Crystal & System & Theory & Remark & Result \\
\hline
pristine Al(111) & ordered monolayer of the alkyne C20H38 (R-C≡CH → RCC* + ½ H2, R = octadecyl), molecules packed at 4.15 per nm², 2 to a cell & optB88-vdW on rev-vdW-DF2 geometries & not checked against measurements; a thicker slab binds a little more weakly & per-molecule reaction energy ΔE$_{r}$ (from the uncoated surface and gaseous reactant, ΔE$_{r}$ < 0 favorable) -2.68 eV \\
4H-SiC(0001) slab whose top Si atoms each carry one OH & ordered monolayer of the silanetriol C12H25F3O3Si (O-H* + R-Si(OH)3 → O-Si(OH)2R* + H2O, R = 12,12,12-trifluorododecyl), molecules packed at 3.49 per nm², 2 to a cell & optB88-vdW on rev-vdW-DF2 geometries & not checked against measurements; on the hexagonally stacked one of this polytype's two terraces; the silanes aren't cross-linked & per-molecule reaction energy ΔE$_{r}$ (from the uncoated surface and gaseous reactant, ΔE$_{r}$ < 0 favorable) -1.93 eV \\
unmodified ZrO$_{2}$(001) in the monoclinic phase & ordered monolayer of the phosphonic acid C12H27O3P (R-PO(OH)2 → RPO3H* + H*, R = dodecyl, H* on a surface anion), molecules packed at 2.48 per nm², 2 to a cell & rev-vdW-DF2 & not checked against measurements; the surface may rebuild to a lower form; protons moved, so the layer isn't quite the equation's product; includes a rearrangement of the surface & per-molecule reaction energy ΔE$_{r}$ (from the uncoated surface and gaseous reactant, ΔE$_{r}$ < 0 favorable) -4.39 eV; SAM formation energy per area vs the unfunctionalized surface and gas-phase precursor (favorable when negative) -10.9 eV/nm² \\
pristine Ta(110) & ordered monolayer of the phosphonic acid C8H19O3P (R-PO(OH)2 → RPO3* + H2, R = octyl), molecules packed at 5.21 per nm², 2 to a cell & r²SCAN+rVV10 on rev-vdW-DF2 geometries & not checked against measurements & per-molecule reaction energy ΔE$_{r}$ (from the uncoated surface and gaseous reactant, ΔE$_{r}$ < 0 favorable) -4.53 eV; WF of the uncoated surface 5.02 eV \\